Calculated properties

Calculations on KBa3CuTe4 in R3m with HSE06 yield a computed Eg of 1.72 eV.
With RPBE, we obtain for the (001) surface of LaRu2Si in I41/amd (remark: on the La side of (001), next to La and Ru) a RPBE activation energy for N2* dissociation of 0.77 eV, a DFT-RPBE energy of side-by-side N2 dissociation products of -0.99 eV and a transition-state energy ETS for dissociative adsorption of N2 with the RPBE functional of 0.11 eV.
With r2SCAN, we obtain for Fe2MnSn in P4/mmm a bulk modulus B of 93 GPa.
Calculations on Be4TeSe3 in Pmn21 with HSE06 yield a computed min. direct gap of 3.69 eV.
With r2SCAN, we obtain for Cu2ReCl6 in P-3 a shear modulus μ of 6 GPa and a Young's modulus of elasticity of 15 GPa.
Calculations on a Ba7Ta8O24(111) slab in Pm-3m with r2SCAN yield a surface energy γ of 1.44 J/m^2.
Calculations on Zr6ON in R32 with r2SCAN yield a bulk modulus B of 139 GPa.
With r2SCANh, we obtain for Cu12Hg5BeIn12S30 in P1 a magnetic moment of 0.00 μB per atom.